Calculations on the reaction [C4H9O3P]H* + MoO2Cl2 → [C4H9O3P]MoO2Cl* + HCl at a full inhibitor layer of butylphosphonic acid (bound by BuPO3H2 → PC4H10O3* + ½ H2; 5.6 per nm²), less one molecule per cell, on clean TiN(100) (1.78 nm² of surface per supercell) with rev-vdW-DF2//r2SCAN+rVV10 (remark: not checked against measurements; the top may be a constrained point on the way into the layer) yield a transition-state energy (relative to the separated reactants) of 0.22 eV.
Calculations on the C-doped Σ9 (221)[1-10] symmetric tilt grain boundary in fcc Cu (GB solute coverage = 1.3 atoms nm⁻²) with RPBE (remark: the same calculation in r2SCAN missed its lab check) yield a segregation energy from its most stable site in bulk Cu (negative if bound) (most stable site) of -0.42 eV.
Calculations on a Zn atom (bonded to 4 O; 3.52 Å from the defect) at interstitial H (charge -1; as H on metal; nearest metals In at 1.8 Å, In at 2.9 Å, Zn at 3.3 Å, In at 3.4 Å and Zn at 3.5 Å) in amorphous InGaZnO4 of low density (5.24 g/cm³) with r2SCAN (remark: such values missed their lab check; a learned potential made the glass; usually not the lowest form at this charge) yield a quadrupole coupling C_Q of ⁶⁷Zn of 22.8 MHz and a field-gradient asymmetry η of 0.08.
With rev-vdW-DF2, we obtain for the reaction CCCHCHC(C)CC* → CHCHCC* + CCCC* on Ru(10-15) a C-C distance in the transition state (breaking bond) of 2.10 Å, a magnitude of the transition state's imaginary frequency (rigid slab) of 342 cm-1, a net Bader charge on the adsorbate in the transition state of -2.27 e and a zero-point correction to the forward barrier of -0.13 eV.
Calculations on a Zn atom (neighbours O at 1.90, 1.91 and 1.96 Å; H at 1.71 Å; nearest metal Zn at 3.01 Å; 1.71 Å from the defect) at an O vacancy holding two H (charge +1; as two H on metals; the missing O was bonded to 4 Zn; nearest metals Zn at 1.8 Å, Zn at 1.9 Å, Zn at 2.3 Å, Zn at 2.4 Å and Zn at 3.1 Å) in amorphous ternary oxide containing indium and zinc in a mole ratio of 1 to 5 with LAK on r2SCAN geometries (remark: a learned potential made the glass; the structure isn't a minimum in HSE06; this form is never the stable one in HSE06) yield a net s spin on the atom (in its PAW sphere) of -0.003 electrons, a net p spin on the atom (in its PAW sphere) of 0.020 electrons and a net d spin on the atom (in its PAW sphere) of 0.048 electrons.
Calculations on the bond scission of adsorbed AlHF that gives AlF* and H* on tungsten (110) with r2SCAN+rVV10//rev-vdW-DF2 (remark: the same calculation in rev-vdW-DF2 missed its lab check) yield an activation barrier from the adsorbed reactant of 0.05 eV.
Calculations on the reaction Si-O + H2 → Si-H + H-O of one molecule with one Si-O bond in non-crystalline SiO2 (single reaction site picked for a low TS: breaking bond 1.65 Å, first shell of attacked Si 4 O, first shell of leaving O 2 Si, angle at leaving atom 157°) with transition-state theory on r2SCAN+rVV10 (remark: not checked against measurements; a learned potential made the glass; may be several orders of magnitude too high; no tunnelling or back reaction) yield a log10 of the rate constant in s⁻¹ (once the molecule is beside the bond, 25 °C) of -20.2 and a log10 of the rate per bond in s⁻¹ (in equilibrium with the gas at 1 bar, 25 °C) of -27.6.
With PBEsol, we obtain for a 2-atom platinum nucleus on the clean distorted cubic TaN(100) surface (most stable configuration found, no reaction with the surface) (remark: the same calculation in r2SCAN+rVV10 missed its lab check; rests on an intact structure that is metastable against reacting with the surface; the program warned about an electronic state; a soft, vacancy-free slab, unlike the real crystal) a binding energy per atom against free atoms (positive if bound) of 5.46 eV.
With optB88-vdW//rev-vdW-DF2, we obtain for the SiICH3 adsorbate on the Si termination of TiSi(210) (axis convention b < c < a) (remark: the same calculation in rev-vdW-DF2 missed its lab check; some starts fell apart, so it may be short-lived) a formation energy (against CH4(g), SiH4(g), HI(g) and H2(g)) of -1.55 eV.
Calculations on the reaction CoCp(CO)2 → CoC7H5O2* (in which the surface's Si-N bond parts; CoCp(CO)2 = dicarbonyl(cyclopentadienyl)cobalt) on amorphous Si3N4 surface with 4.3 NH2 nm⁻² and 4.3 NH nm⁻² (1.16 nm² of surface per supercell) with r2SCAN+rVV10 (remark: not checked against measurements; its edge-sharing tetrahedra may be unusually reactive; one patch of a glass that a learned potential made; the slab has a lower form) yield a reaction energy (from the separated reactants to the adsorbed products, with the surface annealed) of -0.81 eV.
Calculations on gaseous Al(NHMe)3 with PBE0-D3(BJ) yield a dipole moment of 0.16 D, a HOMO energy of -6.18 eV, a calculated HOMO-LUMO gap of 5.83 eV, a zero-point energy of 427.6 kJ/mol, a standard entropy at 298 K of 433 J/(mol K) and a harmonic wavenumber of the strongest infrared band of 1160 cm-1.
With r2SCAN+rVV10//rev-vdW-DF2, we obtain for BBB adsorbed on Al/Ni-terminated NiAl(110) (remark: the same calculation in rev-vdW-DF2 missed its lab check) a formation energy (against BH3(g) and H2(g)) of -1.28 eV.